DFT results

monoclinic tin niobate [C2/c, No. 15] by HSE06, corrected for spin-orbit coupling → computed bandgap energy 2.6 eV; vs measured: optical gap 2.3 eV (powder, diffuse reflectance)
rock-salt cesium fluoride [Fm-3m, No. 225], structure relaxed at the r²SCAN level by HSE06 with spin-orbit coupling → computed bandgap energy 7.2 eV; vs measured: band gap 10.0 eV